Calculated properties

| compound | space group | system | theory | remark | electron affinity [eV] | observed |
|---|---|---|---|---|---|---|
| Rb₂Au₂SeTe(010) surface | Amm2 | film thickness 14.0 Å | LDA | doubtful: the cells may differ in a second way, such as a distortion that only some of them made, so their differences needn't come from the stated change | 3.1 | - |
| Na₂PtSe₂(100) surface | Cmc2₁ | film thickness 3.7 Å | r2SCAN | - | 3.0 | - |
| tristrontium diarsenide (Sr₃As₂) | Immm | (100) face, film thickness 9.1 Å | mTASK | - | 1.0 | - |
| CsMgInAs₂(010) surface | C2/m | film thickness 8.8 Å | AM05 | - | 2.8 | - |
| Pb₂AuI₇(100) surface | P1̄ | film thickness 4.3 Å | HSE06 | - | 5.0 | - |
| Cd₆SSe₅(100) surface | Cmmm | film thickness 8.4 Å | HSE06 | doubtful | 5.2 | - |
| Cs₂In₂As₂O(110) surface | C2/m | film thickness 12.1 Å | PBEsol | - | 2.5 | - |
| InGa₂BAs₄(010) surface | Cm | film thickness 3.9 Å | HSE06 | - | 3.7 | - |
| CdZn4S5 | Imm2 | (010) surface, 9.6 Å film | PBEsol | - | 3.9 | - |
| KCaClBr₂(110) surface | Cmcm | film thickness 12.1 Å | HISS+SOC | - | 2.0 | - |
| RbNaSe(100) surface | P4/nmm | film thickness 4.8 Å | HSE06 | - | 1.0 | - |
| aluminium arsenide (AlAs) | - | (110) face, film thickness 10.0 Å | SCAN | - | 4.5 | AlAs (zincblende, F-43m): electron affinity = 3.5 eV (298 K) |